Simulation summary

We ran HSE06@PBE on a two-dimensional crystal of I₈MgPb₃ (P2/m) (1 layer) and found that its calculated smallest direct gap is 3.406 eV.
We ran r2SCAN+rVV10 on Nbᵢ× in Ba₂FeNbO₆ (Amm2) (30-atom cell) (remark: not the ground state) and found that its density of states within about 0.4 eV of the Fermi level is 0.166 states/eV per atom, its spin polarisation near the Fermi level is -57.90 %, its net spin moment of the cell is 8.696 μB and its largest spin moment on one atom is 3.461 μB.
We ran PBE on AlAsBSb (112̄0) (R3m) (7.8 Å film) and found that its electron affinity is 4.39 eV.
When ordered CuIn₀.₅Ga₀.₅O₂ (112̄0) (P3̄m1) (6.3 Å film) is calculated with PBEsol, the mean distance to the nearest neighbour is 1.866 Å, the distance between the film's outermost nuclei is 5.067 Å and the shortest distance between two atoms is 1.822 Å.